Calculations on the etch step (*Si)2(*SiF)SiF + MeOH(g) → (*Si)2(*SiF)Si(OCH3) + HF(g) (MeOH replacing F) on (2×1)-reconstructed Si(100) surface with each dimer atom capped by a single F (1.18 nm² supercell) with r2SCAN+rVV10 yield a difference in outward supercell dipole between the transition state and the starting surface (TS minus surface) of 0.69 e Å, a Hirshfeld (stockholder) charge of the reacting silicon atom in the activated complex of 0.17 e, a Hirshfeld (stockholder) charge of the reacting fluorine atom in the activated complex of -0.25 e, a Hirshfeld (stockholder) charge of the reacting oxygen atom in the activated complex of -0.10 e, a Hirshfeld (stockholder) charge of the reacting hydrogen atom in the activated complex of 0.14 e and a change in supercell dipole along the outward surface normal, from the pre-reaction surface to the post-reaction surface free of gaseous products of 0.33 e Å.
With r2SCAN+rVV10, we obtain for the etch step (*N)2(*NH)SiF + H2O(g) → (*N)2SiF(OH)···*NH2 (H2O adding across the Si-N back bond (to *NH); biaxially strained by -4%) on β-Si3N4(0001) with 6.0 NH2 and 6.0 NH per nm² (1.38 nm² cell) an out-of-plane dipole change per cell with the reaction products still adsorbed (relative to the surface before reaction, positive outwards) of 0.04 e Å.
Calculations on the etch step (*O)2SiF2 + CF2(g) → (*O)SiF2-CF2-*O (CF2 inserting into the Si-O back bond) on hydroxylated (0001) surface of α-quartz SiO2 with 9.7 geminal Si-OH groups per nm² (1.44 nm² supercell) with r2SCAN+rVV10 yield an out-of-plane dipole change per cell with the reaction products still adsorbed (relative to the surface before reaction, positive outwards) of 0.07 e Å.
With r2SCAN+rVV10, we obtain for the etch step (*Ge)2(*GeF)GeF + HF(g) → (*Ge)2GeF2 + *GeHF (HF breaking the Ge-Ge dimer bond) on (2×1)-reconstructed Ge(100) surface with each dimer atom capped by a single F (1.28 nm² supercell) a difference in outward supercell dipole between the transition state and the starting surface (TS minus surface) of 0.26 e Å, a Hirshfeld (stockholder) charge of the reacting fluorine atom in the activated complex of -0.07 e, a Hirshfeld (stockholder) charge of the reacting hydrogen atom in the activated complex of 0.16 e and an out-of-plane dipole change per cell with the reaction products still adsorbed (relative to the surface before reaction, positive outwards) of 0.21 e Å.